Ge–Si bond cleavage in Ge(SiH3)F2-SiH3 (a cluster model of SiGe) by HF2⁻ in aqueous solution, 3 extra explicit H2O, [etchant] = 1 M, associative alternative to the lowest pathway found by ωB97M-V/C-PCM//B3LYP-D4 (remark: this method missed its lab check; ωB97M-V's barriers for Ge and SiGe are far above those from measured etch rates) → Δ‡G at 25 °C (greatest increase from the reactants or any preceding local minimum) 147.7 kJ mol⁻¹
alpha-quartz SiO2 [P3221, No. 154], C_Si–Li_i center, charge -1, atom: C with 2 O at 1.33 to 1.36 Å, part of the defect by r²SCAN → ground-state q_Bader(C) 1.20 e
amorphous ternary oxide containing indium and zinc in a mole ratio of 1 to 2, O atom (of a hydroxyl; neighbours In at 2.09 Å (which has 5 O), In at 2.17 Å (6 O); H at 0.980 Å; 0.98 Å from the defect) at interstitial H (charge +1; as a hydroxyl; nearest metals Zn at 2.3 Å, In at 2.6 Å, In at 2.8 Å, In at 2.9 Å and Zn at 3.2 Å) by HSE06 ΔSCF on r2SCAN geometries (remark: a learned potential made the glass; without the cell's charged background, about 0.2 eV higher per unit of positive charge) → O 1s XPS binding energy shift vs. the mean over O atoms in the defect-free film 1.42 eV
gas-phase dissociative ionization e⁻ + VCl3(NMe2) → VCl2(NMe2)⁺ + Cl + 2 e⁻ by ωB97M-V//ωB97X-D3(BJ) (remark: not checked against measurements; spin-contaminated) → thermochemical reaction threshold ΔE(0 K) 11.37 eV
tetragonal CuAl2 [I4/mcm, No. 140], hop of a host Al atom into an adjacent Al vacancy, jump distance 2.85 Å, fractional displacement (0.18, 0.18, -0.5) by r²SCAN (remark: not checked against measurements) → migration energy Em 0.56 eV
a single Ir adatom on one layer of pseudomorphic Ru on Ir(111) by r2SCAN+rVV10 (remark: this method missed its lab check on metal adatoms; the program warned about an electronic state; the added element's arrangement is assumed) → energy of adsorption from the free atom (negative for stable adsorption) -6.510 eV
gaseous Ir(C5Me5)(CO), name: carbonyl(pentamethylcyclopentadienyl)iridium by ωB97M-V//ωB97X-D3(BJ) (remark: not checked against measurements) → anion VDE 1.51 eV
gas-phase reaction Y(vinyl)Cl2 → YCl2 + vinyl by PBE0-D3(BJ) → Y-C bond distance to the departing ligand in the reactant complex 2.265 angstrom, total WMBO to the leaving ligand 0.74, compliance-based force constant of the bond that breaks 195 N/m, sum of Bader atomic charges over the leaving ligand in the reactant -0.61 e, non-ZPE-corrected dissociation energy to fragments in their unrelaxed geometries 367 kJ mol⁻¹
3C-GaP, Ga_i center, most stable configuration of each charge state by r²SCAN (remark: not checked against measurements) → principal value of the isotropic elastic dipole tensor, P, for q = +3 and EF = E_VBM (positive = expansive) 13.5 eV
a-InGaZnO (In:Ga:Zn = 3:1:1), In atom (bonded to 5 O; to 6 O without the defect; 2.47 Å from the defect) at an O vacancy (charge +2; the missing O was bonded to 3 In and 1 Ga; nearest metals Ga at 2.1 Å, In at 2.5 Å, In at 2.5 Å, In at 2.7 Å and In at 3.3 Å) by HSE06 on r2SCAN geometries (remark: such values missed their lab check, which had only other elements; a learned potential made the glass) → ¹¹⁵In NQCC (C_Q) -205 MHz
BCl3/Ta(110), clean surface, coverage 0.81 per nm², reacted: split into BCl (on Ta) and 2 × Cl (on Ta), 2 B-Cl bonds opened by rev-vdW-DF2 (remark: the same calculation in r2SCAN+rVV10 missed its lab check; other products may be lower) → reactive chemisorption energy, gas-phase reference (negative = exothermic) -4.85 eV
rearranged configuration of clean monoclinic HfO2(001) after F-for-O substitution (11.4 O nm⁻², 2 F per O), reaction O(surface) + 2 HF(g) → 2 F(surface) + H2O(g), periodic surface cell, 1.05 nm² in area by RPBE//r2SCAN+rVV10 (remark: not checked against measurements; a rebuilt layer, which a real surface needn't reach) → coverage-averaged reaction energy, 0 → this coverage -1.28 eV, coverage-averaged reaction energy, 8.5 nm⁻² → this coverage -0.66 eV